Calculated properties

Mg3Y3RhCuZn (P3) was studied in MGGAC, where its electronic DOS in a window of about ±0.4 eV centered on the Fermi energy equals 0.730 states/eV per atom.